When RbAgPo (Pnma) is calculated with r2SCAN+rVV10, the volume per atom is 32.1 Å3/atom.
When Dion–Jacobson Ta2LaCsO7 is calculated with r2SCAN+rVV10, the volume per atom is 15.5 Å3/atom.